r²SCAN+U predicts that Ni₇Mn₂₃O₄₀ [P1̄, no. 2] has a compression modulus of 173 GPa.